the reaction MoCp(CO)2(NO)* → MoCp(CO)(NO)* + CO* on Mo(110) precovered with 9.1 CO per nm², 1.75 nm² cell by optB88-vdW//rev-vdW-DF2 (remark: the same calculation in rev-vdW-DF2 missed its lab check on clean surfaces' barriers; the barrier may be too high, as the path starts above the reactants' lowest state) → ΔEa,app (covered − clean), with gas-phase reference states 2.09 eV
the reaction CH2* → CH* + H* on Ir(100) by r2SCAN+rVV10//rev-vdW-DF2 (remark: not checked against measurements) → reaction energy E_rxn, non-interacting separate adsorbates -0.95 eV
gas-phase dissociative electron attachment e⁻ + La(vinyl)3 → La(vinyl)2 + C2H3⁻ by CCSD(T)//ωB97X-D3(BJ) (remark: not checked against measurements) → thermodynamic energy threshold E_thr at 0 K 2.67 eV
InP(100)-(2×2) terminated by P dimers each carrying one H, etch step *PH + HCl(g) → Cl (on 2 In) + *PH-H (HCl splitting its H-Cl bond), 1.39 nm² cell by r2SCAN+rVV10 → r(P-H) at the TS, bond formed 1.80 Å, Cl-H separation at the saddle point (bond broken in the reaction) 1.48 Å, lower bound on the imaginary frequency of the first-order saddle point 258 cm-1